Simulation summary

## gas-phase protolysis Pt(MeCp)(CH3)2I + HI → Pt(MeCp)(CH3)I2 + CH4
ωB97X-D3(BJ) results
Pt-I bond length in the first product (bond formed by the reaction): 2.58 Å
Mayer bond order of the new Pt-I bond in the first product: 0.82
Pt Hirshfeld charge (first product): 0.41 e
r(H–C) for the bond formed in the second product: 1.10 Å
H-C Mayer BO (bond formed, product 2): 1.00